Simulation summary

r²SCAN predicts that W substituting for Al at the coincidence interface of Al-terminated θ-CuAl2(001) with Ti(0001) (solute on the most compressed Al position, 1 solute per 1.08 nm² of interface area, 3:15 surface unit-cell matching, 15° relative rotation, Ti strains 0.1% and -3.6%) (remark: not checked against measurements; an idealized interface, with no sites tried inside the Ti; the partner has distorted; the host has moments that may be an artifact; the interface was relaxed in a higher electronic state) has a segregation energy relative to a substitutional site in bulk CuAl₂ (negative = favorable segregation) of -0.06 eV.
r²SCAN predicts that substitutional Mo on Cu sites at the (112)[11̄0] symmetric tilt grain boundary of θ-phase CuAl₂ (solute on the Cu site 1.5 Å away from the interface plane, boundary area of 0.83 nm² per solute atom) (remark: not checked against measurements) has a segregation energy relative to a substitutional site in bulk CuAl₂ (negative = favorable segregation) of -0.92 eV.
r²SCAN predicts that Cl substituting for Al at the coincidence interface of Al-terminated θ-CuAl2(001) with N-terminated WC-type TaN(0001) (substituting on the most open Al site, one solute atom per 1.08 nm², matched at 3:15 surface cells, rotated by 15°, TaN strained by 0.1% and -3.7%) (remark: not checked against measurements; an idealized interface, with no sites tried inside the TaN; may depend strongly on the coverage) has a segregation energy relative to a substitutional site in bulk CuAl₂ (negative = favorable segregation) of -1.46 eV.
GGA-PBEsol predicts that Ti substituting for Cu at the coincidence interface of Al-terminated θ-CuAl2(001) with TiN(001) (one solute atom per 0.72 nm², matched at 1:4 surface cells, rotated by 0°, TiN strained by 0.3% and 0.3%) (remark: not checked against measurements; an idealized interface, with no sites tried inside the TiN) has an energy of the solute at its most stable segregation site minus that on a substitutional site in bulk CuAl₂ of -0.34 eV.
r²SCAN predicts that Co on the Cu site at the CSL interface between Al-terminated θ-CuAl₂(001) and O-terminated α-quartz SiO₂(0001) (solute at the most compressed of the Cu sites, 1.08 nm² of interface per solute, matching 3:5 surface unit cells, rotated 15°, SiO₂ at 3.5% and -0.4% strain) (remark: not checked against measurements; an idealized interface, with no sites tried inside the SiO2; the partner has distorted) has a segregation energy relative to a substitutional site in bulk CuAl₂ (negative = favorable segregation) of -0.23 eV.